DFT results

Compound; Space group; System; Functional; Remark; Result
SrCu; P63/mmc; -; PBE; -; net moment 0.00 μB per atom
D023-ZrGa3; -; -; r²SCAN; -; "density 7.32 g/cm³; energy above competing phases -40 meV/atom; cohesive energy 4.07 eV/atom; states at Fermi level 0.21 per eV per atom"
RbMgGaF6; F-43m; -; HSE06; -; theoretical least direct gap 8.39 eV
CoSn-type PtTl; -; compare: structure; LDA against the same structure; -; energy in LDA above the lower structure in its try's report -5 meV per atom
Li2 Pb1 Pt1; F-43m, #216; (110)-oriented surface; r2SCAN+rVV10; -; work function 3.92 eV
Ba1 Pt2 Ra1 Si2; P21, #4; -; r²SCAN; -; energy of formation -1.01 eV per atom
In2 La1; Imma, #74; -; r2SCAN+rVV10; -; volume 28.0 Å³ per atom
O3 Sn1 Tl2; C2/m, #12; -; DD-r2SCANH with spin-orbit coupling; -; theoretical band gap 1.84 eV
Ga1 In1 Te5; I-4, #82; (100)-oriented surface, against: TiO2; r2SCAN+rVV10; -; "semilocal ionisation energy 5.76 eV; semilocal electron affinity 4.55 eV"
I1 In1 Te1; P21/c, #14; (20-1)-oriented surface; r2SCAN+rVV10; -; surface energy 0.18 J/m²
Ca2 Sb2 Sr1; Pnma, #62; hydrogen interstitial defect (H_i); the study of a defect (r2SCAN, against HSE06's band edges, with one trapped carrier's self-interaction removed); -; defect's formation energy in mid-gap, under the growth that favours it 0.30 eV
Mg1 O6 Pb2 U1; P21/c, #14; -; r²SCAN; -; net moment 0.00 μB per atom
barium thioaluminate; Cccm, #66; hydrogen interstitial defect (H_i); the study of a defect (r2SCAN, against HSE06's band edges); -; defect's formation energy in mid-gap, under the growth that favours it 2.17 eV
Ag1 Li5 O3; C2/m, #12; compare: mixture; PBEsol; -; "volume in PBEsol 9.70 Å³ per atom; formation energy in PBEsol -1.558 eV per atom"
Fe2 Si2 Tb1; I4/mmm, #139; -; PBEsol; 4f moments left out; net moment 0.00 μB per atom
Cd1 Cs1 Li1 S2; I-4m2, #119; -; DD-RSH-CAM with spin-orbit coupling; -; theoretical band gap 4.14 eV
Sr(H2PO2)2; C2/c; -; r2SCAN+rVV10; -; "density 2.73 g/cm³; energy above competing phases 39 meV/atom; cohesive energy 4.36 eV/atom"
NdScTe3; C2/c; -; r²SCAN; -; "density 5.42 g/cm³; energy above competing phases 75 meV/atom"
Er3 Pt2; I4/mcm, #140; -; r²SCAN; -; "density 13.12 g/cm³; energy above competing phases 22 meV/atom; states at Fermi level 0.76 per eV per atom"
La2LuScO6; R3; -; HSE06; -; theoretical band gap 5.52 eV
Bi2 Cs1 F7; Pmmn, #59; no spin; r²SCAN; -; volume 19.2 Å³ per atom
SnSe, doped with 10^16.3 cm⁻³ K, grown at 550 °C with anion share 1; -; -; r2SCAN; -; "log10 of the holes per cm³ 20.12; log10 of the compensating charge per cm³ 14.14; supersaturation -0.418 eV"
Ru: the Ru(0001) surface with 4 N added, structure 8d91a5; -; -; PBEsol; -; energy from the start -2.42 eV
HfTi2; P6/mmm; (21-31) surface; r²SCAN; -; surface energy 2.18 J/m²